Computed values

## Ir3Pt in P4/mmm, substitutional Fe impurity at the Pt site, substitution level 1/8
BEEF-vdW results
DOS within ~0.4 eV of E_F: 1.126 states/eV per atom
spin polarization near E_F: 0.78 %
net magnetic moment of the simulation cell (spin only): 3.561 Bohr magnetons
largest atomic spin magnetic moment: 3.024 Bohr magnetons

## Pt4S3Te5 in P3m1, neutral S monovacancy (site 1 of 3), periodic cell with 36 atoms
r2SCAN+rVV10 results
DOS within ~0.4 eV of E_F: 0.364 states/eV per atom